First-principles data

ordered BiInS0.5Te2.5 in P2/m / PBEsol+D3(BJ) / density of electronic states g(E) within roughly 0.4 eV on either side of the Fermi level 0.413 states/eV per atom
Ag2HgSnS3Te in Cm, (010) surface, 4.1 Å film / HISS / calculated band gap 2.2 eV
manganese(II) nitride, thin (101)-oriented layer, slab thickness of about 11 Å / PBEsol (remark: not the ground state; doubtful) / lattice parameter a 2.793 Å / length of lattice vector b 12.18 Å / mean nearest-neighbour distance 1.864 Å / vertical distance between the top and bottom atoms 9.237 Å
AcScO3 in Imma, substitutional Zr on the Ac site, sublattice concentration 1/8 / HSE06 (remark: doubtful: it includes the strain energy of another functional's geometry) / ΔE_sub 3.2 eV
Ga3Al5N7As in Cm, neutral Li interstitial defect, 32-atom simulation cell / r²SCAN (remark: doubtful: the cell may not be fully relaxed) / density of electronic states g(E) within roughly 0.4 eV on either side of the Fermi level 0.095 states/eV per atom
ordered Ga0.75Al0.25P0.5As0.5 in Fmm2 / HSE06 / Debye temperature from elastic wave velocities 408.0 K
KCNSe in P2_1/c, (010) slab, 7.5 Å thick film / r²SCAN / electron affinity 1.3 eV
Nb5C2 in C2/c, (110) surface, 10.0 Å film / r²SCAN / electron work function 3.9 eV
FrOsF6 in R-3, neutral F self-interstitial, 24-atom simulation cell / PBEsol / total spin magnetic moment of the cell 8 μB / largest atomic spin magnetic moment 1.475 μB
FeCo3Pd2 in P-3m1, (10-10) slab, 6.8 Å thick film / HSEsol (remark: doubtful: it includes the strain energy of another functional's geometry) / surface energy per unit area 1.8 J m-2
ZrAuIn in F-43m, (110) slab, 11.3 Å thick film / r²SCAN / electron work function 4.1 eV
r-TiAl2, (001) slab, 6.0 Å thick film / r²SCAN+rVV10 (remark: doubtful: it includes the strain energy of another functional's geometry) / surface energy per unit area 1.9 J m-2
ZrRhAs in P31m, neutral Zr vacancy defect, supercell size: 27 atoms, reference: pure elements / HSE06 (remark: doubtful: it includes the strain energy of another functional's geometry) / formation enthalpy 3.1 eV
niobium monosulfide in P-6m2, substitutional Se on the S site, doped with 5.56% selenium / HSE06 / density of electronic states g(E) within roughly 0.4 eV on either side of the Fermi level 0.490 states/eV per atom
Ti2Rh5Si in Pbam, neutral Rh-on-Si antisite defect, supercell size: 32 atoms, reference: pure elements / PBEsol / formation enthalpy 3.1 eV
Ca6SnSiNF in F-43m / PET-MAD-S 1.6 (machine-learned potential) / average volume per atom 23 A^3/atom